First-principles data

Crystal & Symmetry & System & Theory & Nb–Te nearest-neighbour bond length for charge +2 [Å] & Distance of the Nb atom from the lattice site, charge +2 [Å] & Nb–Te nearest-neighbour bond length for charge +1 [Å] & Distance of the Nb atom from the lattice site, charge +1 [Å] & Nb–Te nearest-neighbour bond length for charge 0 [Å] & Distance of the Nb atom from the lattice site, charge 0 [Å] \\
\hline
BiSbTe3 & P2/m & point defect Nb_Sb, atomically ordered alloy & DFT-HSE06 & 2.74 & 0.11 & 2.82 & 0.15 & 2.85 & 0.14 \\